Computed values

Task: estimate the PBEsol at r2SCAN's lattice result for the titanium–hydrogen complex (Ti(Hf)–H(i)) in polar orthorhombic HfO2 in Pca2_1 (charge -2, C1 symmetry).
Answer: average H–Hf bond length over 2 bonds to the defect H 1.966 Å